Computed values

AsEu2Se in P4/mmm
functional: r2SCAN+rVV10
ΔE_f: -1.89 eV atom⁻¹

Cu3Se2Tl in C2/m
functional: r2SCAN+rVV10
ΔE_f: -0.24 eV atom⁻¹

Na4BaO3 in P-6m2
functional: GGA-PBEsol
ΔE_f: -1.49 eV atom⁻¹

Ba2Pd2Sr in R-3m
functional: r²SCAN
ΔE_f: -0.45 eV atom⁻¹